crystal  space group  case  theory  remark  ΔE_sub [eV]
MgPtCuIn  F4̄3m  Pd_Cu center, 1-in-8 replacement  MS-B86bl  doubtful: it includes the strain energy of another functional's geometry  -1.0